Simulation summary

GaRuO4 in I41md, (310) surface / r²SCAN (remark: may be polar) / E_surf 1.24 J/m²
orthorhombic CaZrO3 / r²SCAN / ε_inf 4.26 / lowest zone-center optical phonon frequency 91 cm-1 / max. Gamma-point phonon frequency (incl. LO/TO splitting) 770 cm-1
Mg2InSbN4 in Pmn21, (010) surface / r²SCAN+rVV10 / ionization potential 5.15 eV
CeZr3O8 in I-42m / r²SCAN / degree of elongation of the equilibrium particle shape 1 / degree of flatness of the equilibrium particle shape 1.097 / Wulff-averaged surface energy 1.17 J/m² / formation energy of a 5-nanometer particle -3.567 eV/atom / sphericity of the Wulff shape 0.92